DFT results

r2SCAN+rVV10 gives an isolated Ru adatom on Cu(111) with 25% In in the top layer (remark: not checked against measurements; functionals disagree on its spin; the added element's arrangement is assumed) a surface migration energy by the hopping mechanism, easiest direction of 0.683 eV and a barrier for replacement of a surface-layer atom by the adatom (exchange process) of 0.936 eV.